Computed values

LAK on r2SCAN geometries predicts that an O atom (bonded to 2 Ga and 1 Zn; 2.99 Å from the defect) at an O vacancy (charge 0; the missing O was bonded to 2 In and 2 Zn; nearest metals In at 1.7 Å, Zn at 1.9 Å, In at 2.1 Å, Zn at 2.1 Å and Ga at 3.4 Å) in low-density a-InGaZnO<sub>4</sub> model with ρ = 5.24 g·cm⁻³ (remark: such values missed their lab check; a learned potential made the glass) has a ¹⁷O quadrupole coupling C_Q (eQV_zz/h) of 3.74 MHz.